2H-CuAlO2 [P63/mmc], Ta substituting for Cu, 12.5% Ta / r²SCAN+rVV10 / net spin moment of the cell 1.999 μB
NiGaAlO4 [Imma], Sn substituting for Ga, 1 in 4 / DFT-LDA (remark: not the ground state; doubtful: the moment doesn't fit the electron count, so bands are partly filled on this k-mesh) / net spin moment of the cell 7.458 μB / largest spin moment on one atom 1.471 μB
pyrochlore Ca$_2$Sb$_2$O$_7$, neutral missing Sb atom, 44-atom cell / PBEsol+SOC / net spin moment of the cell 4.997 μB / largest spin moment on one atom 0.418 μB / largest orbital moment on one atom, in size 0.006 μB
2H-barium nickelate, point defect Rh_Ni, on 1 of 6 sublattice sites / r²SCAN+rVV10 / net spin moment of the cell 1 μB / largest spin moment on one atom 0.603 μB
MnCoPd$_6$ [#123], neutral O at an interstitial site, 32-atom cell / DFT (PBEsol) (remark: doubtful) / net spin moment of the cell 30.44 μB
La4Ni3O8 [Fmmm], Cl substituting for O (site 1 of 3), 1 in 16 / DFT (PBEsol) (remark: doubtful: the cells may be in different spin or electronic states, so their differences needn't come from the stated change) / net spin moment of the cell 1.864 μB
Ti4Pt4Ge3Si [Cm], neutral Pt-on-Ge antisite (site 1 of 3), 36-atom cell / DFT (PBEsol) (remark: doubtful: the moment doesn't fit the electron count, so bands are partly filled on this k-mesh) / net spin moment of the cell 0.635 μB / largest spin moment on one atom 0.093 μB
wurtzite-stannite MgCu$_2$SiS$_4$, Ta-for-Cu substitution, 1 in 8 / WC / net spin moment of the cell 1.926 μB / largest spin moment on one atom 0.821 μB
CdI$_2$ [#164], Te-for-I substitution (site 2 of 5), 1 in 30 / r²SCAN+rVV10 / net spin moment of the cell 1 μB / largest spin moment on one atom 0.486 μB
TlCu$_2$BiCl$_6$ [#148], Pb-for-Bi substitution, 1 in 4 / TASK / net spin moment of the cell 1 μB / largest spin moment on one atom 0.120 μB
BaAlSnH [#156], neutral missing Sn atom, 36-atom cell / TASK (remark: doubtful) / net spin moment of the cell 0.500 μB / largest spin moment on one atom 0.031 μB
tetragonal zircon BiVO4 [I41/amd], P substituting for O, 1 in 24 / DFT (PBEsol) / net spin moment of the cell 1 μB / largest spin moment on one atom 0.384 μB
In$_4$Ga$_4$Se$_7$Te [#6], Pb-for-In substitution (site 1 of 4), 12.5% Pb / r²SCAN+rVV10 (remark: doubtful) / net spin moment of the cell 0.187 μB / largest spin moment on one atom 0.033 μB
KNa2ScI6 [R3], neutral I vacancy (site 1 of 2), 30-atom cell / DFT-LDA / net spin moment of the cell 1 μB / largest spin moment on one atom 0.414 μB
Cd$_4$HgSe$_2$Te$_3$ [#8], As-for-Te substitution (site 2 of 3), 1 in 9 / r²SCAN+D3(BJ)-ATM (remark: doubtful: the moment doesn't fit the electron count, so bands are partly filled on this k-mesh) / net spin moment of the cell 0.556 μB / largest spin moment on one atom 0.089 μB
LuAlNb$_2$O$_8$ [#1], Ti-for-Nb substitution (6-fold site), 1 in 6 / r2SCAN meta-GGA / net spin moment of the cell 1 μB / largest spin moment on one atom 0.763 μB
fluorite CeO$_2$, neutral Zn at an interstitial site, 24-atom cell / r2SCAN meta-GGA / net spin moment of the cell 2 μB / largest spin moment on one atom 0.323 μB
LaYTiO5 [P1], neutral Ti vacancy, 32-atom cell / r2SCAN meta-GGA / net spin moment of the cell 4 μB / largest spin moment on one atom 1.162 μB
γ-GaSe, Ru-for-Se substitution (site 2 of 2), 1 in 14 / HLE16 / net spin moment of the cell 2.002 μB / largest spin moment on one atom 1.937 μB
In$_3$Ga$_3$As$_2$Sb$_4$ [#156], neutral missing Ga atom (site 3 of 3), 36-atom cell / r2SCAN meta-GGA (remark: doubtful) / net spin moment of the cell 0.480 μB / largest spin moment on one atom 0.071 μB
CdZnSi2P4 [I-4], Au substituting for Cd, 1 in 5 / DFT (PBEsol) (remark: doubtful) / net spin moment of the cell 0.329 μB / largest spin moment on one atom 0.046 μB
In$_4$TeS$_3$ [#6], Ge-for-In substitution (site 3 of 4), 6.25% Ge / r2SCAN meta-GGA / net spin moment of the cell 1 μB / largest spin moment on one atom 0.170 μB
Ti4RhCo [P4/mmm], neutral Co-on-Ti antisite (next to 4 Co, 1 Rh and 9 Ti), 24-atom cell / PBEsol+SOC (remark: doubtful) / net spin moment of the cell 1.988 μB
AcTlI, neutral Tl-on-I antisite in a sheet, 24-atom cell / r2SCAN meta-GGA / net spin moment of the cell 2 μB / largest spin moment on one atom 0.667 μB
RbMg4Sb3 [P4/mmm], neutral Sb vacancy (8-fold site), 32-atom cell / DFT (PBEsol) / net spin moment of the cell 0.906 μB / largest spin moment on one atom 0.012 μB
Ta$_2$O$_5$ [#59], In-for-Ta substitution, 25% In / MGGAC (remark: doubtful: the moment doesn't fit the electron count, so bands are partly filled on this k-mesh) / net spin moment of the cell 1.718 μB / largest spin moment on one atom 0.747 μB
Nb$_4$Pt$_5$Sn$_5$ [#1], Al-for-Pt substitution (7-fold site), 1 in 10 / SOGGA11 (remark: doubtful) / net spin moment of the cell 0.342 μB / largest spin moment on one atom 0.082 μB
Ga$_4$Al$_2$N$_3$P$_3$ [#146], neutral missing Ga atom (next to 3 N and 1 P), 24-atom cell / DFT (PBEsol) / net spin moment of the cell 0.981 μB / largest spin moment on one atom 0.151 μB
O6RuScSr2 [C2/m], neutral point defect Sc(Sr), 30-site supercell / HLE17 (remark: not the ground state) / net spin moment of the cell 8 μB / largest spin moment on one atom 1.885 μB
FrRb$_2$Br$_3$ [#164], neutral missing Br atom (next to 3 Fr and 3 Rb), 24-atom cell / DFT-LDA (remark: doubtful: the moment doesn't fit the electron count, so bands are partly filled on this k-mesh) / net spin moment of the cell 0.779 μB / largest spin moment on one atom 0.023 μB
Rb$_2$CrF$_5$ [#123], neutral F interstitial, 32-atom cell / DFT (PBEsol) (remark: doubtful) / net spin moment of the cell 0.000 μB / largest spin moment on one atom 2.246 μB
TiMnTe$_4$ [#164], Bi-for-Ti substitution, 1 in 4 / HSEsol / net spin moment of the cell 12.35 μB / largest spin moment on one atom 4.056 μB